Simulation summary

2H-molybdenum(IV) selenide, vanadium replacing molybdenum, chemical potentials referenced to the elemental phases by r2SCAN+rVV10 with HSE06 band edges (remark: not checked against measurements) => energy of defect formation with the Fermi level at the gap centre -0.34 eV, favored charge state for the Fermi level at the gap center -1 e
polar o-phase (Pca21) Hf$_{0.5}$Zr$_{0.5}$O$_{2}$ (010) film with 6 layers of metal ions and vacuum on both sides, polar axis c, alternating Hf and Zr cation planes, 2×1 surface supercell, unpassivated, 2 Y_Hf + 1 V_O per 53 Å² cell, dopants in the middle layers by PBEsol on r2SCAN+rVV10 geometries (remark: not checked against measurements; includes a rearrangement of a face) => dopant formation energy with bixbyite Y$_{2}$O$_{3}$ as source and monoclinic HfO$_{2}$ as sink -0.158 eV per Y, size of the change in the vacuum-level discontinuity caused by doping 0.10 eV